Calculated properties

Compound & System & Functional & Remark & Result \\
\hline
SiBrCl(ads) → SiBr(ads) + Cl(ads) on Si-terminated tetragonal MoSi$_2$(112) & - & RPBE//rev-vdW-DF2 & - & activation barrier from the adsorbed reactant 0.30 eV \\
reaction TiCpCl3* → TiCpCl2* + Cl* on Si-terminated C54-TiSi2(111) & - & rev-vdW-DF2 & this method missed its lab check & activation barrier from the adsorbed reactant 0.39 eV; energy of the transition state relative to the gas-phase reactant -0.20 eV \\
the reaction Al(N(CH3)2)Br2* → AlBr2* + N(CH3)2* on Al-terminated Al3Ti(110) & - & rev-vdW-DF2 & this method missed its lab check & activation barrier from the adsorbed reactant 0.89 eV; energy of the transition state relative to the gas-phase reactant -1.68 eV \\
cyclo[C(CH$_3$)(NCH$_3$)N(CH$_3$)Si](ads) → SiC(CH$_3$)(NCH$_3$)$_2$(ads) on Ru(10-11) & - & RPBE//rev-vdW-DF2 & a pose with a barely broken bond is lower; only an estimate, as no saddle converged; further bonds break past the saddle & activation barrier from the adsorbed reactant 1.99 eV \\
decomposition of Al(C$_2$H$_5$)$_3$* to Al(C$_2$H$_5$)$_2$* + C$_2$H$_5$* on the (111) face of Al$_3$Sc terminated by both aluminum and scandium and carrying 16.4 Al adatoms per square nanometer & 1.16 nm² cell & RPBE//rev-vdW-DF2 & the surface itself rearranges; an adsorbed state may be short-lived & activation barrier from the adsorbed reactant 0.27 eV \\
SiHN(CH$_3$)$_2$* dissociation to SiN(CH$_3$)$_2$* + H* at the (321) surface of molybdenum & - & optB88-vdW//rev-vdW-DF2 & the same calculation in rev-vdW-DF2 missed its lab check & activation barrier from the adsorbed reactant 0.09 eV \\
SiCl$_2$F(ads) → SiCl$_2$(ads) + F(ads) on Si-terminated tetragonal WSi$_2$(112) & - & RPBE//rev-vdW-DF2 & - & activation barrier from the adsorbed reactant 1.01 eV \\
decomposition of adsorbed Al(N(CH$_3$)$_2$)(acac) to adsorbed Al(acac) and N(CH$_3$)$_2$ fragments on RhAl(110) with Al/Rh termination & acac: acetylacetonate & rev-vdW-DF2 & this method missed its lab check & activation barrier from the adsorbed reactant 1.06 eV \\
surface decomposition of SiH$_3$N(CH$_3$)$_2$* to SiH$_2$N(CH$_3$)$_2$* + H* on the Si termination of NbSi$_2$(10-12) & - & optB88-vdW//rev-vdW-DF2 & the same calculation in rev-vdW-DF2 missed its lab check; it probably has a faster way to split & activation barrier from the adsorbed reactant 0.08 eV; energy of the transition state relative to the gas-phase reactant -1.45 eV \\
reaction Al(acac)I* → Al(acac)* + I* on Al-terminated θ-CuAl2(001) & acac: acetylacetonate & r²SCAN+rVV10//rev-vdW-DF2 & the same calculation in rev-vdW-DF2 missed its lab check; the surface itself rearranges & activation barrier from the adsorbed reactant 0.67 eV \\
reaction Ir(chd)* → Ir(cyclo[CH2CHCHCHCHCH])* + H* on Ir(211) & chd: 1,3-cyclohexadiene & rev-vdW-DF2 & this method missed its lab check; the barrier may be far too high, as the path may not begin at the reactant's lowest pose & activation barrier from the adsorbed reactant 0.72 eV \\
the reaction SiI3OCH(CH2N(CH3)2)(CH3)* → SiI2OCH(CH2N(CH3)2)(CH3)* + I* on Ni/Si-terminated NiSi(111) & - & RPBE//rev-vdW-DF2 & it probably has a faster way to split & activation barrier from the adsorbed reactant 0.41 eV; energy of the transition state relative to the gas-phase reactant 0.49 eV \\